Simulation summary

* Si(111) with one H bonded to every outermost Si atom, etch step (*Si)3SiF + HF(g) → (*Si)2SiF2 + *SiH (HF breaking the Si-Si back bond), 1.15 nm² surface cell: HSE06-D3(BJ)//r2SCAN+rVV10 (remark: not checked against measurements) adsorption energy before reaction (negative if bound) -0.27 eV, reaction energy relative to the separated reactants -0.42 eV